Calculated properties

[PBEsol] Rb2SiH5F (I4mm): atomic volume = 14.8 Å3/atom
[r²SCAN+SOC] Ag2AuSb4 (C2/m), +1% (001) biaxial strain: calculated bandgap energy = 0.00 eV
[PBEsol] AgIn6Sn (P4/mmm): mean density of states in a window of roughly ±0.2 eV centred on E_F = 0.420 states/eV per atom
[rVV10] C16H4Cl4N4 (P-1), at 6 GPa: calculated bandgap energy = 1.36 eV
[r²SCAN] Ag2CuAl4 (R3m), -1% (0001) biaxial strain: strain along the (0001) plane normal = 0.662 %
[TPSS] Sr2SiS4 (Ama2) (remark: doubtful): electron effective mass m* = 1.18 m_0
[TM] CrPd3 (I4/mmm), under 10 GPa pressure: atomic volume = 13.6 Å3/atom
[r²SCAN] Cd4ZnSTeSe3 (C2), +0.8% uniaxial strain along [010]: atomic volume = 28.1 Å3/atom
[HSE06+D3(BJ)] C2N2S3 (Pnma), in the unit cell of C2N2Se3: wavenumber of the lowest-lying optical phonon at the Brillouin zone centre (negative if imaginary) = 28.80 cm⁻¹
[r²SCAN] ordered In0.4Al0.6N (C2/m), +1% (001) biaxial strain: directionally averaged hole effective mass (harmonic mean) = 0.600 m_0, strain energy E_s = 2.407 meV atom⁻¹, average in-plane stress (σ_xx + σ_yy)/2 (tensile > 0) = 3.952 GPa
[PBEsol] InGeP (P63mc): reflectivity R(λ = 589 nm) = 67.76 %, refractive index at a wavelength of 589 nm = 3.113, extinction coefficient k at 589 nm = 4.659, refractive index at a wavelength of 193 nm = 0.533, extinction coefficient k at 193 nm = 2.332
[MACE-MPA-0 (machine-learned potential)] Mg6Zr3Sc5 (Amm2), ordering with Amm2 symmetry, 50% of pairs unlike: atomic volume = 23.3 Å3/atom